{"formula": "ceria (CeO2)", "sg": "Fm-3m, cubic", "case": "-0.75% uniaxial strain along [001]", "xc": "SOGGA", "strain energy per atom [meV atom⁻¹]": 0.794, "uniaxial normal stress (compression negative) [GPa]": -2.335}
{"formula": "CuHfInNi", "sg": "F-43m, cubic", "case": "-3% biaxial strain in the (001) plane", "xc": "PET-OMat-S (machine-learned potential)", "strain energy per atom [meV atom⁻¹]": 11.73, "avg. in-plane stress (+ = tension) [GPa]": -3.973}
{"formula": "ordered MgBr0.5I1.5", "sg": "Pm, monoclinic", "case": "+3% uniaxial strain along [010]", "xc": "MACE-MPA-0+D3(BJ) (machine-learned potential)", "strain energy per atom [meV atom⁻¹]": 3.881, "uniaxial normal stress (compression negative) [GPa]": 1.234}
{"formula": "Al2Ru", "sg": "I4/mmm, tetragonal", "case": "+0.75% uniaxial strain along [001]", "xc": "PBEsol", "strain energy per atom [meV atom⁻¹]": 0.522, "uniaxial normal stress (compression negative) [GPa]": 1.613}
{"formula": "Ga2Te3", "sg": "I41md", "case": "-1.5% biaxial strain in the (001) plane", "xc": "LDA", "strain energy per atom [meV atom⁻¹]": 3.274, "avg. in-plane stress (+ = tension) [GPa]": -1.060}
{"formula": "Cd2InKSe4", "sg": "I-42m, tetragonal", "case": "+2% biaxial strain in the (001) plane", "xc": "PBEsol", "remark": "doubtful: it relaxed to a cell whose proportions differ from the given one's by over 8%", "strain energy per atom [meV atom⁻¹]": 0.827, "avg. in-plane stress (+ = tension) [GPa]": 0.210}
{"formula": "ordered Mg0.5Cd0.5Se0.5S0.5", "sg": "Pmm2, orthorhombic", "case": "-1.5% biaxial strain in the (001) plane", "xc": "r²SCAN", "strain energy per atom [meV atom⁻¹]": 4.193, "avg. in-plane stress (+ = tension) [GPa]": -2.234}
{"formula": "AgCuRb2Se4Zn2", "sg": "C2/m, monoclinic", "case": "-1.6% uniaxial strain along [100]", "xc": "r²SCAN", "strain energy per atom [meV atom⁻¹]": 0.645, "uniaxial normal stress (compression negative) [GPa]": -0.479}
{"formula": "VCoGe", "sg": "P63/mmc", "case": "-2.4% biaxial strain in the (0001) plane, other dimensions held", "xc": "HSE06", "strain energy per atom [meV atom⁻¹]": 26.48, "avg. in-plane stress (+ = tension) [GPa]": -15.53}
{"formula": "BeBrCl2Cs", "sg": "Cc, monoclinic", "case": "+2.4% uniaxial strain along [100], other dimensions held", "xc": "r²SCAN", "strain energy per atom [meV atom⁻¹]": 1.304, "uniaxial normal stress (compression negative) [GPa]": 0.531}
{"formula": "Cs2F5Zn", "sg": "P4/mmm, tetragonal", "case": "-2% biaxial strain in the (001) plane", "xc": "PBEsol", "strain energy per atom [meV atom⁻¹]": 1.429, "avg. in-plane stress (+ = tension) [GPa]": -0.614}
{"formula": "FeNiPt2", "sg": "P4/mmm, tetragonal", "case": "+0.5% biaxial strain in the (001) plane", "xc": "EAM (force field)", "strain energy per atom [meV atom⁻¹]": 0.225, "avg. in-plane stress (+ = tension) [GPa]": 0.553}
{"formula": "CdInPS", "sg": "R3m, rhombohedral", "case": "+1.2% uniaxial strain along [0001]", "xc": "r²SCAN", "strain energy per atom [meV atom⁻¹]": 0.969, "uniaxial normal stress (compression negative) [GPa]": 1.127}
{"formula": "CaPZn", "sg": "C2/m, monoclinic", "case": "+1% uniaxial strain along [010]", "xc": "r²SCAN", "strain energy per atom [meV atom⁻¹]": 0.522, "uniaxial normal stress (compression negative) [GPa]": 0.780}
{"formula": "Al3PSb2", "sg": "P3m1, trigonal", "case": "-0.8% uniaxial strain along [0001]", "xc": "PET-OMAD-S (machine-learned potential)", "strain energy per atom [meV atom⁻¹]": 0.550, "uniaxial normal stress (compression negative) [GPa]": -0.834}
{"formula": "Ba2LaTaO6", "sg": "R-3", "case": "+0.8% uniaxial strain along [1-100]", "xc": "r²SCAN", "remark": "doubtful: a reported test of magnetic order or of stability may not show what is said of it", "strain energy per atom [meV atom⁻¹]": -0.409}
{"formula": "LaO4Ta", "sg": "I41/a, tetragonal", "case": "+3.6% biaxial strain in the (001) plane", "xc": "SCAN+rVV10", "strain energy per atom [meV atom⁻¹]": 25.29, "avg. in-plane stress (+ = tension) [GPa]": 7.741}
{"formula": "B1 CaTe", "case": "-1.2% biaxial strain in the (001) plane", "xc": "PBEsol", "strain energy per atom [meV atom⁻¹]": 3.170, "avg. in-plane stress (+ = tension) [GPa]": -1.344}
{"formula": "CdS4Se2Zn5", "sg": "P3m1, trigonal", "case": "+2.25% shear strain between [11-20] and [1-100]", "xc": "r²SCAN", "strain energy per atom [meV atom⁻¹]": 0.974, "stress in shear [GPa]": 0.646}
{"formula": "GeMgRb2Te4", "sg": "I-42m, tetragonal", "case": "+1.6% biaxial strain in the (100) plane", "xc": "r²SCAN", "strain energy per atom [meV atom⁻¹]": 2.369, "avg. in-plane stress (+ = tension) [GPa]": 0.647}
{"formula": "zinc-blende CdTe", "case": "-0.5% uniaxial strain along [111]", "xc": "r²SCAN", "strain energy per atom [meV atom⁻¹]": 0.183, "uniaxial normal stress (compression negative) [GPa]": -0.253}
{"formula": "spinel MgO4Ti2", "case": "+2% uniaxial strain along [001]", "xc": "PET-MAD-S 1.6 (machine-learned potential)", "strain energy per atom [meV atom⁻¹]": 1.637, "uniaxial normal stress (compression negative) [GPa]": 2.555}
{"formula": "ClHK2O", "sg": "P21/m, monoclinic", "case": "+1% uniaxial strain along [001]", "xc": "PBEsol", "strain energy per atom [meV atom⁻¹]": 0.201, "uniaxial normal stress (compression negative) [GPa]": 0.311}
{"formula": "isoferroplatinum (FePt3)", "case": "+1.6% biaxial strain in the (001) plane", "xc": "PET-OMat-S (machine-learned potential)", "remark": "not the ground state", "strain energy per atom [meV atom⁻¹]": 5.276, "avg. in-plane stress (+ = tension) [GPa]": 3.457}
{"formula": "BrF6Rb", "sg": "R-3m, rhombohedral", "case": "+1.5% biaxial strain in the (10-10) plane", "xc": "PET-OMat-S (machine-learned potential)", "strain energy per atom [meV atom⁻¹]": 0.557, "avg. in-plane stress (+ = tension) [GPa]": 0.335}
{"formula": "H6HfK2", "sg": "P-62m, hexagonal", "case": "+1.5% biaxial strain in the (0001) plane, other dimensions held", "xc": "rSCAN", "strain energy per atom [meV atom⁻¹]": 0.729, "avg. in-plane stress (+ = tension) [GPa]": 1.396}
{"formula": "2H-CuO2Y", "case": "-0.5% biaxial strain in the (0001) plane", "xc": "BLYP", "strain energy per atom [meV atom⁻¹]": 0.624, "avg. in-plane stress (+ = tension) [GPa]": -0.917}
{"formula": "ordered Cd0.2Hg0.4Zn0.4Se", "sg": "I-4m2, tetragonal", "case": "-2% biaxial strain in the (001) plane", "xc": "r²SCAN+SOC", "strain energy per atom [meV atom⁻¹]": 3.649, "avg. in-plane stress (+ = tension) [GPa]": -1.126}
{"formula": "A-type Y2O3", "sg": "P-3m1", "case": "+3.6% shear strain between [0001] and [11-20]", "xc": "MACE-MPA-0+D3(BJ) (machine-learned potential)", "strain energy per atom [meV atom⁻¹]": 4.841, "stress in shear [GPa]": 3.171}
{"formula": "ordered CdSnAs0.5Sb1.5", "sg": "C2, monoclinic", "case": "+3% uniaxial strain along [100], other dimensions held", "xc": "SevenNet-l3i5 (machine-learned potential)", "strain energy per atom [meV atom⁻¹]": 4.906, "uniaxial normal stress (compression negative) [GPa]": 1.487}
{"formula": "wolframite-type O4ScTa", "case": "-1% uniaxial strain along [100]", "xc": "PET-OMat-S+D3(BJ) (machine-learned potential)", "strain energy per atom [meV atom⁻¹]": 0.553, "uniaxial normal stress (compression negative) [GPa]": -1.484}
{"formula": "ordered GaTe0.25Se0.25S0.5", "sg": "Cm, monoclinic", "case": "+2% biaxial strain in the (100) plane, other dimensions held", "xc": "r²SCAN+D3(BJ)", "strain energy per atom [meV atom⁻¹]": 7.328, "avg. in-plane stress (+ = tension) [GPa]": 2.251}